First-principles data

1. amorphous InGaZnO4 slab bearing 6.9 OH per square nanometer of surface, gain peak (mostly the O-H stretch of hydrogen-bonded OH bonded to two Zn) in the infrared difference spectrum (after less before, reacting groups only, field normal to the surface, 20 cm-1 line width) of the step O-H* + O-ZnEt* → (O)2Zn* + C2H6 (earlier: ZnEt2 binds at O-H and loses Et as C2H6), 1.2 nm² surface cell: r2SCAN+rVV10 (remark: not checked against measurements; one small patch, and a learned potential made the glass; the product may have lower forms) integrated absorption intensity A gained per cell, as for one IR line of equal height 19 km/mol
2. low-cristobalite SiO2(101) (single-silanol coverage: 4.9 nm⁻²), gain peak (mostly the O-H stretch of OH bonded to Hf and Si) in the infrared difference spectrum (after less before, reacting groups only, field normal to the surface, 20 cm-1 line width) of the step O-H* + Hf(OEt)4 → O-Hf(OEt)3* + EtOH, 1.6 nm² surface cell: r2SCAN+rVV10 (remark: not checked against measurements; the product may have lower forms) integrated absorption intensity A gained per cell, as for one IR line of equal height 22 km/mol
3. H/Ge(100)-(2×1) at 1 ML coverage (one H on each dimerized Ge), gain peak (mostly the umbrella of CH3 bonded to N) in the infrared difference spectrum (after less before, reacting groups only, field normal to the surface, 20 cm-1 line width) of the step Ge-H* + Hf(NEtMe)4 → Ge-NEtMe* + HfH(NEtMe)3, 1.3 nm² surface cell: r2SCAN+rVV10 (remark: not checked against measurements; the product may have lower forms) integrated absorption intensity A gained per cell, as for one IR line of equal height 1.2 km/mol
4. otherwise H-covered Si(001)-2×1, gain peak (mostly the symmetric Si-H stretch of SiH3 bonded to Ge) in the infrared difference spectrum (after less before, reacting groups only, field normal to the surface, 20 cm-1 line width) of the step SiH3Cl(g) → SiH3* + Cl* (at neighbouring atoms of two dimers in one row (bare Ge and bare Ge)), 2.4 nm² cell: r2SCAN+rVV10 (remark: not checked against measurements; the product may have lower forms) integrated absorption intensity A gained per cell, as for one IR line of equal height 20 km/mol